| formula | case | method | remark | intrinsic E_c from the steepest slope of the path (forward) [MV/cm] | intrinsic coercive field from the maximum slope of the switching path, backward [MV/cm] |
|---|---|---|---|---|---|
| vacancy-compensated La-doped Pca2₁ HfO2, La on 6.25% of cation sites and vacancies on 1.56% of O sites | uniform switching with polar-spacer interchange, (111) film, ε_biax = -2%, one quasirandom Hf30La2O63 cell | PBEsol | the same calculation in r2SCAN+rVV10 missed its lab check; real films switch at far lower fields | 7.4 | 7.2 |